Simulation summary

RPBE//rev-vdW-DF2 predicts that cyclo[C(CHCH2)CHCHCHCHCH]* + O* → cyclo[C(CHCH)CHCHCHCHCH]* + OH* on Ru(0001) has an activation barrier from the separately adsorbed reactants of 1.53 eV.
rev-vdW-DF2 predicts that the reaction Rh(acac)(CO)2* + O* → Rh(CO)2* + CH3C(O)2CHC(CH3)O* on Rh(211) (acac: acetylacetonate) (remark: this method missed its lab check) has an activation barrier from the separately adsorbed reactants of 1.96 eV.
optB88-vdW//rev-vdW-DF2 predicts that fluorine-assisted abstraction NH3* + F* → NH2* + HF* on Mo(110) precovered with 7.1 F per nm² (A = 1.12 nm²) (remark: the same calculation in rev-vdW-DF2 missed its lab check on clean surfaces' barriers; the layer rearranges into a higher form than its reference, and a lower one may exist) has an activation barrier from the separately adsorbed reactants of 1.03 eV and an energy of the transition state less that on the clean surface, both relative to the gas of 0.33 eV.
rev-vdW-DF2 predicts that the reaction IrF6* + Si* → IrF5* + SiF* on Ir(211) (remark: this method missed its lab check) has an activation barrier from the separately adsorbed reactants of 0.32 eV.